B2GP-PLYP-D3(BJ)//ωB97X-D3(BJ) gives gaseous GaCl(NEtMe) (name: chloro(ethylmethylamido)gallium) (remark: not checked against measurements) an ionization energy without geometry relaxation of 8.18 eV, a vertical EA of 1.53 eV, an adiabatic EA of 2.29 eV and an anion vertical electron detachment energy (VEDE) of 2.86 eV. PBE0-D3(BJ)/SMD//B3LYP-D4 gives the H$_3$O⁺-promoted hydrolysis of the Si–N bond of the Si3N4 model cluster Si(NHSiH$_3$)$_2$F-NHSiH$_3$ in water (3 extra explicit H2O, [etchant] = 1 M, associative pathway) (remark: this method missed its lab check; ωB97M-V's Si-N barriers are far below those from measured etch rates) an effective activation Gibbs energy at 25 °C (maximum rise above the lowest preceding minimum, reactants included) of 49.2 kJ/mol and a log10 of the per-bond transition state theory rate in s⁻¹ at 25 °C in 1 M etchant of 4.2. HSE06-D3(BJ)//r2SCAN+rVV10 predicts that the etch step F2(g) → F (on 1 O and 1 Ti) + F (on 1 Ti) (F2 breaking its F-F bond) on bare TiO$_2$-terminated tetragonal SrTiO$_3$(001) (in-plane supercell area: 1.21 nm2) (remark: not checked against measurements) has an energy of the product relative to the separated reactants of -3.20 eV. DFT-LDA gives 5L-WS$_2$ in the AbA/CaC/AbA/CaC/AbA configuration (site letters run upward through the stack, cations lowercase and anions uppercase) (remark: not checked against measurements; the LDA lacks long-range dispersion) an interlayer binding energy per interface of 12.09 meV/Å^2. HISS predicts that dangling bond on a germanium atom with two Ge and one O nearest neighbors, in the vicinity of the Al$_2$O$_3$/Ge(001) interface (0.9 Å into the Ge from interface 1, the upper (001) face of Ge against Al2O3, total charge +1, reaction: Ge-H + H on an anion → bare Ge + H2) (remark: one path at one site in one model; the bonds that change differ from those named; not checked against measurements) has a forward activation energy of 2.09 eV. PBEsol + non-self-consistent spin-orbit coupling on rescaled r2SCAN geometries gives cubic AlIr in #221 (remark: not checked against measurements) a ballistic conductance per cross-sectional area of the bulk crystal for [011] transport at 300 K of 0.307 ×10¹⁵ S/m². LAK with a full core hole on r2SCAN geometries predicts that an O atom (neighbours In at 2.10 Å (which has 6 O), In at 2.11 Å (5 O), Zn at 2.14 Å (4 O), In at 2.18 Å (4 O); 2.7 Å from the defect) at an O vacancy (charge 0; the missing O was bonded to 3 In and 1 Zn; nearest metals Zn at 1.9 Å, In at 2.0 Å, In at 2.1 Å, In at 2.3 Å and In at 3.7 Å) in a-InGaZnO (In:Ga:Zn = 4:1:1) (remark: such values missed their lab check; a learned potential made the glass; it may ionize in a larger cell) has a defect-induced shift of the same atom's O K-edge onset of -0.78 eV and an O K-edge XAS spectral centroid relative to that of the same atom in the absence of the defect of -0.01 eV. r2SCAN (VASP) gives Al replacing Ge at the coherent twin interface with (111) twin plane in cubic Ge (germanium) in #227 (q = 0, including its carrier, as in heavily doped material) a net atomic charge of Al from Bader analysis, site nearest the fault plane of 1.8 e, a d$_{min}$(Al–Ge) at the site closest to the fault plane of 2.456 Å, an off-center displacement of Al at the site closest to the fault plane of 0.01 Å, an aluminum Bader net charge away from the fault (bulk-like site) of 1.8 e, a distance from Al to its nearest Ge neighbor in the bulk-like region far from the fault of 2.452 Å and an off-center displacement of Al far from the fault of 0.00 Å. HSE06 on r2SCAN geometries gives an O atom (neighbours Ga at 1.83 Å (which has 4 O), Zn at 1.97 Å (4 O), Zn at 2.10 Å (4 O), Zn at 2.25 Å (5 O); 2.92 Å from the defect) at an O vacancy (charge +1; the missing O was bonded to 1 Ga and 3 Zn; nearest metals Zn at 1.7 Å, Zn at 1.7 Å, Zn at 2.5 Å, Ga at 2.8 Å and Zn at 3.1 Å) in a-InGaZnO (In:Ga:Zn = 1:3:6) (remark: not checked against measurements; a learned potential made the glass; this form is never the stable one in HSE06) an isotropic hyperfine interaction constant of the ¹⁷O nucleus of -53.7 MHz, a smallest-magnitude principal value of the ¹⁷O hyperfine tensor of -47.2 MHz, an intermediate-magnitude principal component of the oxygen-17 hyperfine interaction of -47.2 MHz and a principal value of A(¹⁷O) with the largest magnitude of -66.8 MHz. HSE gives hexagonal Ni$_7$Y$_3$B$_2$ in #194 (r2SCAN-optimized geometry) a specific Sharvin conductance, (0001) plane of 0.416 ×10¹⁵ S/m², a specific Sharvin conductance, (10$\bar{1}$0) plane of 0.329 ×10¹⁵ S/m², a specific Sharvin conductance, (11$\bar{2}$0) plane of 0.326 ×10¹⁵ S/m² and a specific Sharvin conductance, (10$\bar{1}$1) plane of 0.347 ×10¹⁵ S/m². rev-vdW-DF2 gives the CHCCCH$_2$CHCO* fragmentation step giving CHCH$_2$CCCH* + CO* on an Rh(211) slab (remark: this method missed its lab check) an activation energy from the adsorbed reactant of 0.43 eV. LAK on r2SCAN geometries gives an O atom (neighbours Zn at 1.92 Å (which has 4 O), In at 2.06 Å (4 O), In at 2.16 Å (6 O), Zn at 2.22 Å (5 O); 2.39 Å from the defect) at interstitial H (charge 0; as H on metal; nearest metals Zn at 1.7 Å, In at 2.0 Å, Zn at 2.3 Å, In at 2.8 Å and In at 2.9 Å) in amorphous oxide of In and Zn in the atomic ratio 1:2 (remark: a learned potential made the glass; the structure isn't a minimum in HSE06; this form is never the stable one in HSE06) an isotropic hyperfine interaction constant of the ¹⁷O nucleus of -25.6 MHz, a smallest-magnitude principal value of the ¹⁷O hyperfine tensor of -7.2 MHz, an intermediate-magnitude principal component of the oxygen-17 hyperfine interaction of -7.3 MHz and a principal value of A(¹⁷O) with the largest magnitude of -62.2 MHz.